We ran HSE12s on a (10-11)-oriented surface of Rh4Cu (R-3m) (6.9 Å thick) (remark: doubtful: it includes the strain energy of another functional's geometry) and found that its surface energy σ is 2.34 J/m2.
When a Mo-for-Ti substitution (Mo_Ti) (next to 12 Nb and 2 Ti) in Ti3Nb13 (Amm2) (1 of 6 replaced) is calculated with r2SCAN+SOC, the density of states within about 0.4 eV of the Fermi energy is 1.379 states/eV per atom.
We ran r2SCAN+D3(BJ) on HfZr2NbS8 (C2/m) and found that its volume per atom is 21.6 Å³ per atom.
When ordered In0.8Al0.2N (Cm) is calculated with PET-MAD-S 1.6 (machine-learned potential), the VRH shear modulus G is 66.25 GPa, the Young's modulus E in the Hill approximation is 173.1 GPa, the Poisson's ratio (Hill) is 0.306, the Vickers hardness HV from an empirical formula is 10.00 GPa, the speed of sound (longitudinal, polycrystalline) is 6.081 km/s and the isotropic aggregate VS is 3.214 km/s.
We ran DFT (PBEsol) on a Sc-for-Ca substitution (Sc_Ca) in CaPt3Al2 (P6/mmm) (16.7% Sc-doped) and found that its density of states within about 0.4 eV of the Fermi energy is 0.318 states/eV per atom.
When the (11-20) surface of CsGeSbBr6 (P312) (7.2 Å film) is calculated with DFT (r2SCAN), the ionization energy is 6.47 eV.
We ran DFT (r2SCAN) on Rh2Al3 (P-3m1) and found that its density of states within about 0.2 eV of the Fermi energy is 0.551 states/eV per atom.
When ScPt2Zn (P63/mmc) is calculated with DFT (PBEsol), the calculated band gap is 0.00 eV.